DFT results

## orthorhombic BaCdGeTe$_{4}$ (space group Ama2, #40), (110) surface
r2SCAN+rVV10 results
ionization potential: 5.44 eV

## monoclinic Na$_{2}$FeF$_{5}$ (space group C2/c, #15), (100) surface
r2SCAN meta-GGA results
ionization potential: 6.72 eV

## orthorhombic AgMg$_{2}$InSe$_{4}$ (space group Pmn2$_{1}$, #31), (110) surface
r2SCAN meta-GGA results
ionization potential: 5.98 eV

## orthorhombic BaDyCuTe$_{3}$ (space group Cmcm, #63), (130) surface
r2SCAN+rVV10 results
remark: 4f levels left out
ionization potential: 4.25 eV

## 2H-MoSe2 (space group P63/mmc), (0001) surface
r2SCAN+rVV10 results
ionization potential: 5.36 eV

## monoclinic CaS$_{3}$O$_{10}$ (space group P2$_{1}$/c, #14), (001) surface
r2SCAN meta-GGA results
ionization potential: 8.87 eV

## orthorhombic CsNdZnTe$_{3}$ (space group Cmcm, #63), (010) surface
r2SCAN meta-GGA results
remark: 4f levels left out
ionization potential: 3.12 eV

## spinel CdAl$_{2}$O$_{4}$, (311) surface
r2SCAN meta-GGA results
ionization potential: 5.92 eV

## monoclinic Sr$_{2}$P$_{2}$Se$_{6}$ (space group P2$_{1}$/c, #14), (100) surface
r2SCAN meta-GGA results
ionization potential: 5.67 eV

## cubic Ag$_{4}$Sn$_{3}$Se$_{8}$ (space group P4$_{1}$32, #213), (100) surface
r2SCAN+rVV10 results
ionization potential: 5.36 eV

## Y2MoO5 (space group Pnma), (001) surface
r2SCAN meta-GGA results
ionization potential: 3.81 eV

## Sr3Fe2O5 (space group Immm), (001) surface
r2SCAN meta-GGA results
ionization potential: 2.18 eV

## tetragonal Al$_{2}$SiS (space group I$\bar{4}$2d, #122), (110) surface
r2SCAN meta-GGA results
ionization potential: 5.32 eV

## monoclinic Zn$_{3}$Ga$_{2}$Se$_{6}$ (space group C2, #5), (10$\bar{2}$) surface
r2SCAN+rVV10 results
ionization potential: 5.86 eV

## hexagonal CaCuAs (space group P6$_{3}$/mmc, #194), (10$\bar{1}$2) surface
r2SCAN meta-GGA results
ionization potential: 3.39 eV

## tetragonal Ca$_{2}$ZnGe$_{2}$O$_{7}$ (space group P$\bar{4}$2$_{1}$m, #113), (101) surface
r2SCAN meta-GGA results
ionization potential: 6.17 eV

## tetragonal MgBeO$_{2}$ (space group I$\bar{4}$2d, #122), (110) surface
r2SCAN meta-GGA results
ionization potential: 6.05 eV

## monoclinic AlC$_{4}$N$_{2}$H$_{4}$Br$_{3}$ (space group C2/c, #15), (11$\bar{1}$) surface
r2SCAN+D4 results
ionization potential: 6.98 eV

## orthorhombic ordered Mg$_{0.5}$Cd$_{0.25}$Zn$_{0.25}$Se (space group Pmn2$_{1}$, #31), (010) surface
r2SCAN meta-GGA results
ionization potential: 6.42 eV

## zincblende InAs, (110) surface
r2SCAN+rVV10 results
ionization potential: 5.10 eV
lab value: ionisation energy 5.37 eV (single crystal, (110) face, 1x1 surface)

## CrThSbO6 (space group P-31c), (10-12) surface
r2SCAN+U results
ionization potential: 5.30 eV

## monoclinic NaLa$_{2}$RuO$_{6}$ (space group P2$_{1}$/c, #14), (011) surface
r2SCAN meta-GGA results
ionization potential: 3.57 eV

## Cd4TeSe3 (space group I-42m), (102) surface
r2SCAN meta-GGA results
ionization potential: 5.82 eV

## NZP-type CaTi$_{4}$(PO$_{4}$)$_{6}$, (10$\bar{1}$4) surface
r2SCAN meta-GGA results
ionization potential: 7.27 eV